- V_O + S near the interface of a-HfO$_{2}$ on a-In$_{2}$O$_{3}$, within non-crystalline In$_{2}$O$_{3}$, 6.5 Å from interface no. 1: HISS (remark: one site in one model; shallow levels aren't counted; includes a wider rearrangement of the stack; a more oxidized form may be more stable) stable charge state at the VBM of amorphous In$_{2}$O$_{3}$ 3 e, q at E$_{F}$ = E$_{CBM}$ of amorphous In$_{2}$O$_{3}$ 0.00 e